Simulation summary

PdZnIn (Cmcm) by r2SCAN => DOS(E<sub>F</sub>) 0.27 per eV per atom